First-principles data

Crystal; Space group; System; Functional; Magnetic moment of Cr [μB]
Mo2C; #60; Cr-on-Mo substitution (Cr_Mo); RPBE on r²SCAN geometries; 1.16